Calculated properties

| compound | space group | case | method | ε⊥ (normal to the (0001) plane) [%] |
|---|---|---|---|---|
| W3MoS4Se4 | P3m1 | -2% biaxial strain in the (0001) plane | PBE+D3(BJ) | 0.726 |
| GeSi5C5Sn | No. 146 | +1% biaxial strain in the (0001) plane | PBE | -0.194 |
| C | R-3m | -1% biaxial strain in the (0001) plane | rev-vdW-DF2 | -0.251 |
| alpha-Ga2O3 | R-3c | -1% biaxial strain in the (0001) plane | PBEsol | 0.780 |
| CaSrNF | No. 160 | -0.5% biaxial strain in the (0001) plane | PBEsol | 0.339 |
| strontium lead fluoride (SrPbF4) | No. 166 | -1% biaxial strain in the (0001) plane | PBE | 1.035 |
| ordered Si0.25Ge0.75 | No. 156 | -1.5% biaxial strain in the (0001) plane | LDA | 0.528 |
| ordered In0.6Ga0.4Sb | No. 160 | -1.5% biaxial strain in the (0001) plane | PBEsol | 0.885 |
| titanium molybdenum telluride (TiMoTe4) | No. 187 | -3% biaxial strain in the (0001) plane | rev-vdW-DF2 | 2.815 |
| TiSiC2 | No. 156 | +1.6% biaxial strain in the (0001) plane | PBEsol | -1.370 |
| TiSnS4 | P-3m1 | +1.6% biaxial strain in the (0001) plane | PBE+D3(BJ) | -1.047 |
| In6As5N | No. 157 | -1.2% biaxial strain in the (0001) plane | r²SCAN | 0.697 |
| VNbCN | R3m | -1.6% biaxial strain in the (0001) plane | r²SCAN | 1.127 |
| AgBiO3 | R-3 | -1.6% biaxial strain in the (0001) plane | PBEsol | 2.778 |
| Ge5Si3 | P3m1 | +2% biaxial strain in the (0001) plane | PBE | -0.627 |
| InGaNSb | No. 156 | +2% biaxial strain in the (0001) plane | PBEsol | -1.233 |
| aluminum zirconium carbide (Al4Zr2C5) | No. 166 | -1.5% biaxial strain in the (0001) plane | r²SCAN | 0.618 |
| NiAs-type MnSe | No. 194 | +2% biaxial strain in the (0001) plane | PBE | -1.408 |
| lithium tantalum oxide (Li7TaO6) | No. 146 | +0.5% biaxial strain in the (0001) plane | PBE | -0.345 |
| indium gallium zinc oxide (InGaZnO4) | No. 160 | +0.75% biaxial strain in the (0001) plane | PBE | -0.710 |
| WRh3 | P63/mmc | +2% biaxial strain in the (0001) plane | PBE | -1.411 |
| Cd5ZnS3Se3 | No. 156 | -0.5% biaxial strain in the (0001) plane | r²SCAN | 0.429 |
| ordered In0.25Ga0.5Al0.25Sb | No. 160 | -1.5% biaxial strain in the (0001) plane | r²SCAN | 0.764 |
| wurtzite MgTe | - | +2% biaxial strain in the (0001) plane | PBE | -1.653 |
| magnesium phosphide (Mg3P2) | No. 164 | -1% biaxial strain in the (0001) plane | PBEsol | 0.634 |
| Pt3TeSe5 | P3m1 | +3% biaxial strain in the (0001) plane | PBE+D3(BJ) | -3.680 |
| CoZr3Ni2Si3 | P3m1 | -1% biaxial strain in the (0001) plane | PBE | 1.192 |
| FePtAs | P-62m | -2.4% biaxial strain in the (0001) plane | PBE | 4.365 |
| PbSi3Ge4 | P3m1 | -1.5% biaxial strain in the (0001) plane | PBEsol | 0.884 |
| bismuth telluride (Bi2Te3) | No. 166 | +2% biaxial strain in the (0001) plane | PBE+D3(BJ) | -2.221 |
| Ge5SiN8 | R-3m | +3% biaxial strain in the (0001) plane | PBEsol | -0.826 |
| hexagonal Ta5Si3 | P63/mcm | -1% biaxial strain in the (0001) plane | PBE | 0.606 |